Computed values

* WTiZr2S8 (C2/m): GGA-PBEsol mean atomic volume 20.0 Å³/atom
* NiCoZr2 (P2_1/m): PET-OMAD-S (machine-learned potential) lowest Γ-point phonon frequency excluding acoustic modes (imaginary reported as negative) 106.2 cm-1
* YMg2SbO6 (R-3): GGA-PBEsol elastic stiffness constant C13 81.25 GPa, elastic stiffness constant C33 215.8 GPa, elastic stiffness constant C44 73.15 GPa, polycrystalline Poisson's ratio ν (Hill average) 0.261, polycrystalline P-wave velocity 7.236 km s⁻¹, polycrystalline transverse sound velocity 4.114 km s⁻¹
* In3Ru6TaZr2 (Cmmm): LDA density of electronic states g(E) within roughly 0.4 eV on either side of the Fermi level 0.560 states/eV per atom
* ordered Ba3Mg0.5Zn0.5O4 (R32): HISS+SOC calculated band gap 4.12 eV
* ordered Mg0.5Cd0.5Ag (Fm-3m): r²SCAN electron-phonon interaction constant lambda 0.284, electron MFP at room temperature 22.26 nm
* NbTl2CsTe4 (I-42m): GGA-PBEsol me* 0.82 mₑ
* Al4TiAg3 (P4/mmm): HSE06 lowest Γ-point phonon frequency excluding acoustic modes (imaginary reported as negative) 38.46 cm-1
* cubic magnesium silicide, biaxially strained by -1.5% in the (110) plane: B3LYP calculated band gap 1.08 eV; vs observed: unstrained Mg2Si (antifluorite, Fm-3m): band gap = 0.77 eV (0 K)
* V3Pd2 (I4/mmm): PET-MAD-S 1.6 (machine-learned potential) mean atomic volume 13.9 Å³/atom
* GaPd2Mg (P4/mmm): r²SCAN lattice parameter a 4.247 Å, cell parameter along the c axis 3.307 Å, ρ 8.542 g/cm3, mean distance to the closest neighbouring atom 2.691 Å
* NiC2N2SeS (Cm): rVV10 hole effective mass (harmonic mean over directions) 0.735 mₑ, isotropic shear modulus μ (Hill approximation) 12.57 GPa, aggregate Young's modulus Y (VRH) 32.78 GPa, maximum zone-centre vibrational frequency of the computational cell 2105 cm-1, largest single-site spin moment (m_max) 1.304 μB, mixing energy relative to NiC2N2S2 and NiC2N2Se2 in the C2/m structure 1.789 meV atom⁻¹